First-principles data

MgAl2O4 spinel (space group Fd-3m), As on O's site by DD-RSH-CAM (remark: this method missed its lab check on levels) => zero-phonon energy for hole capture at a centre of charge -1 5.61 eV, Franck–Condon shift for hole capture at charge -1 1.21 eV, mean phonon energy of the q → q + 1 hole-capture transition with q = -1 78 meV, lower bound on the HR factor for hole capture at charge -1 15.5, classical barrier ΔE_b for non-radiative hole capture in the -1 charge state 3.98 eV, emission peak energy for radiative hole capture in charge state -1 4.39 eV
gaseous YMeCl2, name: dichloro(methyl)yttrium by ωB97M-V//ωB97X-D3(BJ) => change in cation energy upon geometry optimization from the neutral structure -0.94 eV, E(anion//anion) − E(anion//neutral) -0.13 eV
rhombohedral (R3m) InGaZnO4 in which 4% of the Ga is replaced by Ti ([Ti] = 4.9×10²⁰ cm⁻³), crystal with Ga and Zn in separate layers, periodic array of neutral dopants, at the undoped r2SCAN lattice, no spin-orbit coupling by TASK on r²SCAN geometries (remark: not checked against measurements) => mean energy of the second-lowest Ti d level in the conduction band (above the valence band edge) 4.10 eV, bottom of the second-lowest Ti d level in the conduction band (above the valence band edge) 3.99 eV, top of the second-lowest Ti d level in the conduction band (above the valence band edge) 4.35 eV, filling of the second-lowest Ti d level in the conduction band 0.0 %, share on Ti of the second-lowest Ti d level in the conduction band 67 %
the reaction SiHN(C(CH3)(NCH3))(CH3)* → Me-amd* + SiH* on Rh(111), Me-amd: N,N'-dimethylacetamidinate by RPBE//rev-vdW-DF2 => forward activation barrier from the adsorbed reactant 0.21 eV
HfZrO4 (space group Pc, #7), Pt substitutional on Hf, net spin 1 μB at charge -5 and 0 μB at charge -6 by DD-r²SCAN (remark: it has rearranged away from the named sites; one charge is never the lowest (negative U); an unsure charge correction; such values missed their lab check) => 0 K emission peak width (FWHM) for capture of a CBM electron by the -5 charge state 0.48 eV
W(110) with a (2×1) array of threefold-coordinated O adatoms at a coverage of 0.5 ML, inhibitor layer of (dimethylamino)trimethylsilane (bound by SiMe3(NMe2) → SiC3H9* + C2H6N*), 1.70 nm² cell by rev-vdW-DF2//r²SCAN+rVV10 (remark: r2SCAN+rVV10 missed its lab check on layers' densities and losses; sensitive to the site) => reaction energy per added molecule from 0 to 0.6 per nm² -1.70 eV, reaction energy per added molecule from 0.6 to 1.2 per nm² -1.44 eV, reaction energy per added molecule from 1.2 to 1.8 per nm² -0.31 eV
wet-etch step in which aqueous H3PO4 breaks the Si-O bond of SiH2(OSiH3)-OSiH3 (a cluster representing HSQ), 3 further explicit waters, etchant at 1 mol/L, associative path by ωB97M-V/SMD//B3LYP-D4 (remark: this method missed its lab check) => gas-phase electronic energy term in the Gibbs free energy barrier ΔG‡ at 25 °C 24.3 kJ/mol, continuum solvation correction ΔΔG_solv to the free-energy barrier at 25 °C -23.7 kJ/mol, zero-point correction to the Gibbs free energy barrier at 25 °C 5.5 kJ/mol, thermal enthalpy part of the Gibbs energy barrier at 25 °C -4.8 kJ/mol, −TΔS‡ at 25 °C 67.8 kJ/mol
SiF3CH3 adsorbed on Si-terminated C54-TiSi2(111) by rev-vdW-DF2 (remark: this method missed its lab check) => binding energy to the surface (negative if bound) -0.27 eV, formation energy referenced to gas-phase CH4, SiH4, HF and H2 -4.14 eV
gas-phase ion-pair formation e⁻ + 4-ClC6H4NH2 → C6H4Cl⁺ (SMILES Clc1cc[c]cc1) + NH2⁻ + e⁻, parent molecule: 4-chloroaniline by PBE0-D3(BJ)//ωB97X-D3(BJ) (remark: not checked against measurements) => thermodynamic threshold (T = 0 K) 12.42 eV
InGaZnO4 (space group P2/m, #10), N substitutional on O, Ga and Zn ordered in rows, charge +4, C1 symmetry, local vibrational mode: the 3rd highest of 3 found about its light atoms, mostly of atoms other than the defect's N by HSE06 at r²SCAN's lattice (remark: its lab check passed, but had no case like this; further local modes may be missing) => ω_harm 785 cm⁻¹
Zr5Pb3Si (space group P63/mcm, #193), r2SCAN structure by r²SCAN + spin-orbit coupling + Boltzmann transport with a constant mean free path (remark: not checked against measurements) => transverse orbital magnetoresistance ratio averaged over three axes for field times mean free path of 100 T nm 3.5 %, transverse orbital magnetoresistance ratio averaged over three axes for field times mean free path of 1000 T nm 79 %, orbital Δρ_∥/ρ_0 averaged over three axes at Bℓ = 100 T·nm 1.5 %, orbital Δρ_∥/ρ_0 averaged over three axes at Bℓ = 1000 T·nm 21 %
gaseous Mo(C4H6)(CO)2⁻, doublet, anion of: (butadiene)dicarbonylmolybdenum by ωB97X-D3(BJ) => net atomic charge of molybdenum in the Hirshfeld scheme 0.28 e, Hirshfeld charge on the butadiene ligand -0.58 e, lowest Hirshfeld charge on any carbonyl ligand -0.36 e, highest Hirshfeld charge on any carbonyl ligand -0.35 e, Hirshfeld atomic spin population of molybdenum 0.50, Hirshfeld spin population on the butadiene ligand 0.13